We ran r2SCAN on r2SCAN+rVV10 geometries on a freestanding (110)-oriented cubic Fm-3m HfO2 thin film with a thickness of 8 cation layers (with 3 H2O taken up on each face per 36 Å² cell) (remark: not checked against measurements; the film left that phase as it relaxed, and what it became depends on the search) and found that its surface excess energy per unit area relative to the parent crystal and gaseous H2O at 0 K, averaged over both sides is -0.871 J m⁻² and its formation energy relative to monoclinic P21/c bulk and gas-phase H2O at 0 K is -10.9 meV per cation.